ωB97M-V/C-PCM//B3LYP-D4 run on Ga–P bond scission in Ga(OH)2(H2O)-PH2, a molecular model of GaP, via acidic hydrolysis with H3O⁺ in water, 4 further explicit waters, etchant at 1 mol/L, hydrolysis (remark: this method missed its lab check; in ωB97M-V/SMD it lies below a neighboring minimum, so is no barrier from that side; includes the metal's uptake of water; the metal may hold too few waters) finished: Gibbs energy of the second transition state relative to the separated reactants (Ga-P breaks, 25 °C) = -20.1 kJ/mol
PBE0-D3(BJ)/SMD//B3LYP-D4 run on Zr–N bond-breaking step in wet etching of surface-oxidized zirconium nitride by aqueous H2O2 (ZrF3-NHZr(OH)3 cluster, no O–O scission), 3 further explicit waters, etchant at 1 mol/L, a path on which the metal first binds the new group (remark: this method missed its lab check; in ωB97M-V/SMD it lies below a neighboring minimum, so is no barrier from that side; includes the metal's uptake of water; the metal may hold too few waters; forms with a further bridge, which can be much lower, were left out) finished: Gibbs energy of the second transition state relative to the separated reactants (H transfer, 25 °C) = -131.3 kJ/mol